Calculated properties

rev-vdW-DF2 run on the reaction Al(CH3)Cl2* → AlCl2* + CH3* on Al-terminated D023-ZrAl3(110) (remark: this method puts whole depositions too far uphill) finished: reaction energy (each species adsorbed separately) = 0.34 eV
optB88-vdW//rev-vdW-DF2 run on dissociation of adsorbed CH₃OH into CH₃O* and H* on Ir(111) bearing 1.9 hexafluoroacetylacetonate per nm², 1.61 nm² cell, hfac: hexafluoroacetylacetonate (remark: not checked against measurements) finished: reaction energy (each species adsorbed separately) = 0.36 eV
optB88-vdW//rev-vdW-DF2 run on step in which adsorbed CH₂CHCH(CH₂)O and adsorbed O react to give adsorbed CH₂CCH(CH₂)O and adsorbed OH on Rh(100) (remark: not checked against measurements) finished: reaction energy (each species adsorbed separately) = 0.24 eV
HSE06-D3(BJ)//r²SCAN+rVV10 with a CCSD(T) cluster correction run on amorphous SiO₂ surface bearing 4.1 OH per square nanometer, etch step (*O)3SiF + HCl(g) + NH3(g) → (*O)2SiClF + *OH + NH3(g) (HCl breaking the Si-O back bond, with NH3 as the proton's relay), at the silicon atom that originally has one 1.58 Å Si-F bond and 1.60, 1.61 and 1.63 Å Si-O bonds, losing the 1.63 Å bond, 1.45 nm² per cell (remark: not checked against measurements; one patch of a glass that a learned potential made; one site of one small amorphous model; the reference surface relaxed to a lower form; the surface is metastable, as it has a lower form) finished: reaction energy (from the separated reactants to the separated products) = -0.60 eV, reaction energy (from the separated reactants to the adsorbed products, before desorption) = -1.47 eV, desorption energy of the gaseous product = 0.86 eV
rev-vdW-DF2 run on reaction Si₃H₈* + I* → SiH₃SiH₂SiH₂* + HI* on Si-terminated tetragonal MoSi₂(112) precovered with 5.6 I per nm², 1.24 nm² of surface per periodic cell (remark: not checked against measurements; the surface itself rearranges; the layer rearranges into a higher form than its reference, and a lower one may exist; the search may have missed a lower arrangement of the layer) finished: reaction energy (each species adsorbed separately) = 0.54 eV
rev-vdW-DF2 run on surface step CHNH(ads) → CH(ads) + NH(ads) on Al/Ni-terminated NiAl(110) with a preadsorbed Al(CH₃) coverage of 5.3 nm⁻², 0.94 nm² of surface per periodic cell (remark: not checked against measurements; an adsorbed state may be short-lived) finished: reaction energy (each species adsorbed separately) = -0.03 eV
rev-vdW-DF2 run on the reaction Si2H6* → SiH3SiH2* + H* on Si/Ti-terminated Ti5Si3(0001) (remark: not checked against measurements; the program warned about an electronic state) finished: reaction energy (each species adsorbed separately) = -1.43 eV
optB88-vdW//rev-vdW-DF2 run on dissociation of adsorbed CH₃OH into adsorbed CH₂OH and H on the Ru(0001) surface precovered with 1.9 MeCp ligands per nm², 1.59 nm² of surface per periodic cell (remark: not checked against measurements) finished: reaction energy (each species adsorbed separately) = -0.25 eV
optB88-vdW//rev-vdW-DF2 run on splitting of SiCl₂N(CH₃)₂* into N(CH₃)₂* + SiCl₂* on the mixed cobalt/silicon-terminated CoSi₂(110) surface (remark: not checked against measurements) finished: reaction energy (each species adsorbed separately) = 0.01 eV
optB88-vdW//rev-vdW-DF2 run on reaction AlH2(dmap)* → AlH(dmap)* + H* on Al/Cu-terminated θ-CuAl2(101), dmap: 1-dimethylamino-2-propoxide (remark: this method puts whole depositions too far uphill; a bond is so stretched that an adsorbate may be little more than its pieces) finished: reaction energy (each species adsorbed separately) = -0.35 eV
rev-vdW-DF2//r²SCAN+rVV10 run on 3C-SiC(001) (2×1), H-covered apart from the site, reaction F* + H* → HF(g) (recombinative desorption) at the two atoms of one dimer (Si-F and Si-H), cell cross-section 1.52 nm² parallel to the surface (remark: not checked against measurements) finished: reaction energy (to the separated products) = 3.98 eV
rev-vdW-DF2 run on elementary step *CH₃CH(CH₃)O → *CH₃CHCH₃ + *O on the Si/Ti-terminated (131) facet of TiSi₂ (C54 structure, a < b < c) (remark: not checked against measurements) finished: reaction energy (each species adsorbed separately) = -0.91 eV
optB88-vdW//rev-vdW-DF2 run on the reaction Al(CH3)3* + NiCl2* → Al(CH3)3Cl* + NiCl* on Al-terminated Ni2Al3(10-11) (remark: this method puts whole depositions too far uphill) finished: reaction energy (each species adsorbed separately) = 0.00 eV